First-principles data

| Compound | Theory | Remark | E_a from the adsorbed reactant [eV] |
|---|---|---|---|
| the reaction Ru(CH2CHCHCH2)* → Ru(CH2CHCHCH)* + H* on Ru(10-11) | RPBE//rev-vdW-DF2 | - | 0.42 |
| *CH₃CNHCH₃ → *CH₃CNHCH₂ + *H over Ir(111) | optB88-vdW//rev-vdW-DF2 | the same calculation in rev-vdW-DF2 missed its lab check | 0.98 |